Computed values

## MgSbTe2Br in C2/m, fixed MgSbTe2I cell
DFT-HSE06 results
calculated energy gap: 1.7 eV

## Ag3POS3 in Cm
mBEEF results
calculated energy gap: 1.4 eV

## Mg2GeTe4 in I-42m
evGW0@PBEsol results
calculated energy gap: 2.1 eV

## xenon in Im-3m
GW (G0W0 from LDA) results
calculated energy gap: 9.4 eV
experimental value: Xe (solid, Fm-3m): band gap = 9.3 eV (55 K)

## hcp Gd in P63/mmc
DFT-HSE06 results
calculated energy gap: 0.0 eV
experimental value: band gap = 0 eV (α, a metal, no gap)

## Al2B4As3PSb2 in Cm
DFT-r2SCAN results
calculated energy gap: 0.7 eV

## Lu5CuSe6S2 in R3m
DFT-HSE06 results
calculated energy gap: 2.2 eV

## HfZr3S6Se2 in P3m1
DFT-HSE06 results
calculated energy gap: 0.8 eV

## V2Zr2Se7Te in Pm, fixed Hf2Zr2Se7Te cell
HSE06+D3(BJ) results
calculated energy gap: 0.0 eV

## CaTeSe2 in P4mm
DFT-HSE06 results
calculated energy gap: 0.0 eV

## MgSnS3 in C2/c
r2SCAN0 results
calculated energy gap: 3.0 eV

## Hg5SSeTe3 in R3m
DFT-HSE06 results
calculated energy gap: 0.0 eV

## NbWMoSe6 in P3m1
PBEsol+SOC results
calculated energy gap: 0.0 eV

## VSnS3Se in Ima2, -1% biaxial strain in the (001) plane
DFT-HSE06 results
calculated energy gap: 0.0 eV

## TaWMo4CuIr in Pmm2, +3% biaxial strain in the (010) plane
HISS results
calculated energy gap: 0.0 eV

## Zr3Ru3Si2Ge in P-62m, P-62m site ordering, fraction of unlike pairs = 50%
HSE03 results
calculated energy gap: 0.0 eV

## Mg3ZnPb2S4Se2 in P1, +0.75% biaxial strain in the (001) plane
optB88-vdW results
calculated energy gap: 2.0 eV

## Ge2HgS2Te in P-3m1, 1.5 GPa
DFT-HSE06 results
remark: doubtful
calculated energy gap: 0.4 eV

## PdCu2Te6 in P-31m, +1.5% biaxial strain parallel to (0001), zero out-of-plane strain
DFT (LDA) results
calculated energy gap: 0.0 eV

## BaCaTi2O6 in Amm2
AM05 results
calculated energy gap: 2.0 eV

## K4TlInCl6 in C2/m, +1.5% biaxial strain parallel to (010), zero out-of-plane strain
DFT-PBEsol results
calculated energy gap: 3.3 eV

## B4As3P in P-43m
SCAN+rVV10 results
calculated energy gap: 1.4 eV

## Rh2Ir4In7Sn in Pm
DFT-HSE06 results
calculated energy gap: 0.0 eV

## CdHgZn4O6 in P3m1
DFT-HSE06 results
calculated energy gap: 0.4 eV